DFT results

hydroxylated m-HfO2(-111) surface (OH coverage: 2.3 nm⁻² terminal, 2.3 nm⁻² bridging), band of the O-H stretch of hydrogen-bonded OH bonded to two Hf (one mode per cell) at the reacting site after the step O-H* + SiMe3Cl → O-SiMe3* + HCl, slab model with a cell area of 1.3 nm²
functional: DFT-PBEsol
remark: the product may have lower forms
average length of the bonds undergoing the stretching vibration: 1.001 angstrom

Si(110) with a chemisorbed hydrogen overlayer, band of the Si-H stretch of SiH bonded to Ge and two Si (one mode per cell) at the reacting site after the step H* + H* → H2(g) (at two bonded surface atoms (Ge-H and Ge-H)), slab model with a cell area of 1.3 nm²
functional: r2SCAN+rVV10
remark: the product may have lower forms
average length of the bonds undergoing the stretching vibration: 1.498 angstrom
Cartesian interatomic force constant along the bond: 15.6 eV/Å²

Ge(100)-(2×1), with one OH and one H on each dimer, and every OH on the same side of the row, band of the Ge-O stretch of O bonded to Ge and Hf (mixed with the Hf-O stretch of O bonded to Ge and Hf; motion of the slab's own bonds; the lower in wavenumber of 2 such; one mode per cell) at the reacting site after the step O-H* + Hf(NMe2)4 → O-Hf(NMe2)3* + HNMe2, 1.3 nm² cell
functional: rev-vdW-DF2
remark: the product may have lower forms
average length of the bonds undergoing the stretching vibration: 1.786 angstrom

β-Si3N4(0001) with 6.0 NH2 and 6.0 NH per nm², band of the symmetric N-H stretch of weakly hydrogen-bonded NH2 bonded to Si (2 modes per cell) at the reacting site after the step N-MoF5* + N2H4 → N-MoF4(NHNH2)* + HF (earlier: MoF6 binds at N-H and loses F as HF; one surface proton had also moved), 1.5 nm² cell
functional: DFT-PBEsol
remark: the product may have lower forms
average length of the bonds undergoing the stretching vibration: 1.022 angstrom